Computed values

compound & case & method & remark & result \\
\hline
a Si dangling bond (backed by three Si) near the interface of HfSiO4 on Si(001) & 0.6 Å into the Si from interface 1, the upper (001) face of Si against HfSiO4, total charge +1, reaction: Si-H + H in a bond of the channel → bare Si + H2 & r²SCAN & one path at one site in one model; the H2 is bound to the site; the same calculation in HSE06 missed its lab check & reverse barrier 0.44 eV \\
GaN(0001):Cl (3 Cl per 4 top Ga) & etch step *GaCl2 + *N + HF(g) + HF(g) → *GaCl2-F + *N-H + HF(g), where F is shared with Ga and Ga (HF splitting its H-F bond over GaCl2 and N, with a second HF as the proton's relay), A = 1.05 nm² per surface cell & HSE06-D3(BJ)//r²SCAN+rVV10 & not checked against measurements; a higher saddle may lie on the way; other bonds change too; the polar slab has an unscreened field; the product isn't quite the equation's; the saddle covers only a later part of the step; the saddle covers only part of the step & reverse barrier (from an intermediate) 0.77 eV \\
otherwise H-terminated Ge(110) & reaction AsH2* + H* → AsH* + H2(g) (elimination from an adsorbed fragment; the group's H leaves with the other site's H) at two bonded surface atoms (Ge-AsH2 and Ge-H), lateral cell area of 1.36 nm² & HSE06-D3(BJ)//r²SCAN+rVV10 & not checked against measurements; the path's product lies well above the lowest & reverse barrier (from the adsorbed products) 0.11 eV \\
•C≡Si3 defect near the interface of SiO2 on polar-face 4H-SiC in model 2 & 0.8 Å into the 4H-SiC from interface 2, the C face, (000-1), of 4H-SiC against SiO2, total charge 0, reaction: C• + H2 → C-H + H & HSE & one path at one site in one model; this method missed its lab check & reverse barrier 0.16 eV \\
an O vacancy near the interface of orthorhombic Hf0.5Zr0.5O2(100) on amorphous Al2O3 & 0.8 Å into the orthorhombic Hf0.5Zr0.5O2 from interface 1, total charge +1, reaction: H in the O vacancy → the vacancy + H on a nearby anion & r²SCAN & one path at one site in one model; a higher saddle may be missing; the products have a lower arrangement; not checked against measurements & reverse barrier 0.58 eV \\
NH2/OH/NH-terminated a-Si2N2O (1.7, 3.4 and 3.4 groups/nm², respectively) & etch step (*N)(*O)2Si(NH2) + HF(g) + HF(g) → (*N)(*O)2SiF + HF(g) + NH3(g) (HF replacing NH2, with a second HF as the proton's relay), Si site with initial bond lengths Si-O 1.63, 1.64 Å and Si-N 1.71, 1.72 Å, breaking the 1.71 Å bond, 1.18 nm² cell & HSE06-D3(BJ)//r²SCAN+rVV10 & r2SCAN+rVV10 missed its lab check on barriers; a higher saddle may lie on the way; its edge-sharing tetrahedra may be unusually reactive; one patch of a glass that a learned potential made; one site of one small amorphous model; the saddle covers only a later part of the step; the saddle covers only part of the step; the surface is metastable, as it has a lower form & reverse barrier (from the adsorbed products) 0.71 eV \\
dangling bond of Si3≡Si• type near the Si(001)/Si2N2O interface & 1.0 Å into the Si from interface 2, total charge 0, reaction: Si• + H2O → Si-OH + H & RPBE & one path at one site in one model; the bonds that change differ from those named; the released atom ends up bonded, not free; not checked against measurements & reverse barrier 1.02 eV \\
amorphous SiO2 with 1.4 free OH per nm² & etch step (*O)3SiF + HF(g) + NH3(g) → (*O)2SiF2 + *OH + NH3(g) (HF breaking the Si-O back bond, with NH3 as the proton's relay), at the Si that starts bonded to F at 1.58, O at 1.63, O at 1.63 and O at 1.65 Å, whose 1.65 Å bond breaks, 1.45 nm² cell & r²SCAN+rVV10 & this method missed its lab check on barriers; a barrierless path may exist; a higher saddle may lie on the way; one patch of a glass that a learned potential made; one site of one small amorphous model; the saddle covers only a later part of the step; the saddle covers only part of the step; the surface is metastable, as it has a lower form & reverse barrier (from the adsorbed products) 1.17 eV \\
OH-covered wurtzite ZnO(0001) with 5.6 bridging OH groups per nm² & reaction O-H* + ZnMe2 → O-ZnMe* + CH4 (first ligand exchange), lateral cell area of 1.08 nm² & rev-vdW-DF2//r²SCAN+rVV10 & r2SCAN+rVV10 missed its lab check on barriers; a higher saddle may lie on the way; the polar slab has an unscreened field; the saddle covers only a later part of the step; the saddle covers only part of the step & reverse barrier (from the adsorbed products) 0.93 eV \\
Ta(110) whose terrace holds 7.3 F atoms per nm² & etch step *TaF3 + *F → TaF4(g) (the Ta is an adatom, and takes F from the terrace), A = 1.23 nm² per surface cell & rev-vdW-DF2//r²SCAN+rVV10 & not checked against measurements & reverse barrier (from the adsorbed products) 0.41 eV \\
non-crystalline Si3N4 with areal densities of 4.3 fluorine atoms/nm² and 4.3 NH groups/nm² & etch step (*N)2(*NH)SiF + H2O(g) → (*N)2SiF(OH)···*NH2 (H2O adding across the Si-N back bond (to *NH)), reactive Si (initial bond lengths to F, N, N, N of 1.59, 1.69, 1.80, 1.84 Å), 1.16 nm² supercell & r²SCAN+rVV10 & this method missed its lab check on barriers; its edge-sharing tetrahedra may be unusually reactive; one patch of a glass that a learned potential made; one site of one small amorphous model; other bonds change too; the surface is metastable, as it has a lower form & reverse barrier 3.85 eV \\
SiO2/Si0.5Ge0.5(001) strained to Si & Si dangling bond (backed by two Si and one Ge, a centre of the Pb family) near the interface, 0.9 Å into the Si0.5Ge0.5 from interface 1, total charge -1, reaction: Si-H + H in a bond of the channel → bare Si + H2 & HSE & one path at one site in one model; the bonds that change differ from those named; the products have a lower arrangement; this method missed its lab check & reverse barrier 0.75 eV; reaction energy (final less initial state) 0.17 eV \\
hydroxylated monoclinic-phase HfO2 (-111), OH site density 2.3 per nm² terminal plus 2.3 per nm² bridging & reaction O-H* + SiPh(OMe)3 → O-SiPh(OMe)2* + MeOH (first ligand exchange), lateral cell area of 1.31 nm² & rev-vdW-DF2//r²SCAN+rVV10 & r2SCAN+rVV10 missed its lab check on barriers; a higher saddle may lie on the way; the saddle covers only a later part of the step; the saddle covers only part of the step & reverse barrier (from the adsorbed products) 1.48 eV \\